DFT results

Formula & Symmetry & Case & Method & Remark & Result \\
\hline
CuTi2O5 & No. 15 & - & HSE06 & - & computed widest gap in the density of states around EF 3.471 eV; computed energy gap between occupied and unoccupied states 3.471 eV; largest local spin magnetic moment μ_spin 0.766 μB \\
TiTaPtAl3 & No. 38 & Ni atom occupying a Pt lattice site, site fraction 1/6 & HSE06 & - & energy of substitution 1.40 eV \\
CrTaC2 & No. 123 & (110) slab, 6.5 Å thick film & LDA & doubtful & DOS within ~0.2 eV of EF 0.845 states/eV per atom; spin polarization near the Fermi level -1.11 %; largest local spin magnetic moment μ_spin 1.485 μB \\
Pd4Au & No. 71 & - & vdW-DF-cx & - & DOS within ~0.4 eV of EF 1.562 states/eV per atom \\
TiIrGe & No. 187 & neutral C interstitial, supercell size: 36 atoms, reference: pure elements & r2SCAN & - & formation energy E_f 1.70 eV \\
Cs2Al2As2O9 & P-1 & Ge substituting for As, 1 in 4 & HSE06 & - & computed widest gap in the density of states around EF 3.199 eV; computed energy gap between occupied and unoccupied states 2.604 eV; total spin magnetic moment of the cell 1 μB; largest local spin magnetic moment μ_spin 0.794 μB \\
Cu2CdGeSe2Te2 & No. 5 & Pb atom occupying a Ge lattice site, site fraction 1/4 & HSE06 & - & computed energy gap between occupied and unoccupied states 0.447 eV \\
TiWPt2Al4 & No. 25 & - & LAK & - & DOS within ~0.4 eV of EF 0.465 states/eV per atom \\
MnRhAs & No. 186 & (11-20) slab, 6.0 Å thick film & r2SCAN & doubtful: it includes the strain energy of another functional's geometry & surface energy γ 1.21 J m-2 \\
Ag9Cu & Pmmm & - & HSE06 & - & computed band gap Eg 0.00 eV \\
TiMo3 & - & (010) film, ~9 Å slab cut parallel to {110} of the cubic parent structure, with Nb occupying the outermost Ti sites & PBEsol & - & vacuum work function 4.61 eV \\
Zr2Si2TeSe & No. 99 & As atom occupying a Si lattice site, site fraction 1/8 & HSE06 & - & DOS within ~0.4 eV of EF 0.207 states/eV per atom \\
Cs3PdH5 & No. 127 & neutral H vacancy (6-fold site), 36-atom supercell & r2SCAN & - & mean radial displacement of the defect's first coordination shell (positive outward) 0.066 Å; maximum displacement of a host atom from its unrelaxed position 0.111 Å \\
Ba2GaSe & No. 63 & (001) slab, 4.5 Å thick film & HSE06 & - & computed minimum vertical band gap 0.551 eV \\
Pb2SSe & No. 141 & (101) slab, 10.7 Å thick film & r2SCAN+rVV10 & - & E_vac − E_CBM 3.36 eV \\
Ni9Si2Sb & No. 123 & - & rVV10 & - & K0 189 GPa \\
In5AsSb4 & No. 12 & - & PBEsol & - & DOS within ~0.4 eV of EF 0.561 states/eV per atom \\
LaAuGaAl2 & Imm2 & - & r2SCAN & - & DOS within ~0.2 eV of EF 0.248 states/eV per atom \\
VW2MoSi8 & No. 123 & neutral Si antisite on the Mo site, 48-atom supercell & OFR2 & - & DOS within ~0.4 eV of EF 0.262 states/eV per atom \\
L21 TiCu2Al & - & - & PBEsol & - & DOS within ~0.4 eV of EF 0.445 states/eV per atom \\
SrCuIn3 & I4mm & - & PBEsol & - & V/N 24.2 Å3/atom \\
Ta2VW3 & No. 123 & - & HSE12s & - & DOS within ~0.2 eV of EF 0.711 states/eV per atom \\
TiVCrMn & No. 216 & (110) slab, 6.2 Å thick film & LDA & doubtful & net spin moment 0.34 Bohr magnetons per atom \\
Mo2Ru4CuAl & No. 166 & - & r2SCAN & - & V/N 13.9 Å3/atom \\